First-principles data

Task: estimate the PBEsol result for randomly distributed substitutional F on N sites in titanium nitride TiN (No. 225) (6% of N sites, equivalent to 2.9 per 100 total lattice sites).
Answer: minimum interatomic distance r_min for F-F pairs 2.75 angstrom, minimum F–N nearest-neighbor distance 2.87 angstrom, minimum F–Ti nearest-neighbor distance 2.13 angstrom, minimum interatomic distance r_min for N-N pairs 2.89 angstrom, minimum N–Ti nearest-neighbor distance 1.92 angstrom and minimum interatomic distance r_min for Ti-Ti pairs 2.74 angstrom